Crystal  Space group  System  Functional  Remark  Result
orthorhombic LaAgO3  Ama2  -  HSE  -  calculated minimum direct band gap 2.749 eV
orthorhombic HCl  Pnma  P = 6 GPa  SCAN  -  calculated electronic band gap 5.7 eV
orthorhombic ScZr2In3  Cmmm  biaxially strained by -1.2% in the (010) plane  r²SCAN  -  calculated electronic band gap 0.0 eV
CsPH  P1  -  SevenNet-0 (machine-learned potential)  doubtful: it relaxed to a cell whose proportions differ from the given one's by over 8%  bulk modulus K 9 GPa
tetragonal BaLaFeTiO6  I-4  -  GGA-PBEsol  not the ground state  magnetic moment per atom 0.5 μB/atom
tetragonal Rb5AgO2Se  P4/mmm  -  MACE-MPA-0 (machine-learned potential)  -  mean atomic volume 33 Å^3/atom
orthorhombic In3B3N4P2  Amm2  P = 15 GPa  r²SCAN+D3(BJ)  -  a 4.796 Å; b-axis lattice constant 2.805 Å; unit-cell parameter c 21.99 Å; mass density 5.555 g/cm^3; ⟨dNN⟩ 1.701 Å; shortest N–neighbor distance in the first coordination shell 1.364 Å
tetragonal B2CSe  I-42d  -  HSE  -  calculated minimum direct band gap 1.587 eV; reciprocal of the direction-averaged inverse hole effective mass 0.331 m_0
hexagonal CuCoAl  P-62m  -  r²SCAN  -  magnetic moment per atom 0.3 μB/atom
tetragonal InTiTe2  P4/mmm  -  mBEEF  -  mean atomic volume 27 Å^3/atom
rhombohedral ordered Sn0.5Ge0.5Te  R-3m  -  LDA  -  mean atomic volume 28 Å^3/atom
H8Co3P2O12  P21/c  -  r²SCAN+rVV10  -  formation energy from the elements -1.5 eV atom⁻¹
trigonal Hf3SSeTe4  P3m1  P = 4 GPa  HSE06+D3(BJ)  -  N(E) within ~0.2 eV of EF 0.134 states/eV per atom
Si2CO6  C2  -  HSE  -  calculated electronic band gap 8.2 eV
Ni2AgCuIn2  P-6m2  -  TM  doubtful: it includes the strain energy of another functional's geometry  formation energy from the elements 0.1 eV atom⁻¹
SnO2  Fd-3m  -3.6% uniaxial strain along [110]  GGA-PBEsol  -  elastic strain energy 9.298 meV per atom; σ (uniaxial, tension positive) -5.468 GPa
orthorhombic CdSnSSe  Pmm2  P = 4 GPa  r²SCAN+rVV10  -  distance from S to its farthest first-shell neighbor 2.796 Å; dilatation ΔV/V -8.036 %
rhombohedral Ca2TaSnO6  R3  -  GGA-PBEsol  -  formation energy from the elements -2.6 eV atom⁻¹
monoclinic benzene (C6H6)  -  P = 2 GPa  HSE06+D3  -  conduction-band effective mass 1.13 m_0
monoclinic MgCd2Te3  Cc  ε = +1% along [010], all other strain components zero  GGA-PBEsol  -  reciprocal of the direction-averaged inverse hole effective mass 0.247 m_0; elastic strain energy 0.507 meV per atom; σ (uniaxial, tension positive) 0.604 GPa
double perovskite Cs2NaYbCl6  -  biaxially strained by +2.4% in the (001) plane  r²SCAN  -  mean atomic volume 31 Å^3/atom
Ti2W2SSe7  P3m1  -  vdW-DF2  doubtful: it includes the strain energy of another functional's geometry  formation energy from the elements -0.6 eV atom⁻¹
monoclinic Mg2Ta2O7  C2/m  -  HSE06+BSE  -  lowest direct exciton binding energy 1.177 eV; lowest bright exciton energy 4.408 eV; absorption edge at α = 10 μm⁻¹ 4.554 eV; power reflection coefficient at 589 nm 10.81 %; refractive index at 589 nm 1.980
tetragonal FeCuGa2  P4/mmm  -  GGA-PBEsol  -  a 3.937 Å; unit-cell parameter c 3.210 Å; mass density 8.639 g/cm^3; ⟨dNN⟩ 2.540 Å; shortest Fe–neighbor distance in the first coordination shell 2.540 Å; distance from Fe to its farthest first-shell neighbor 2.784 Å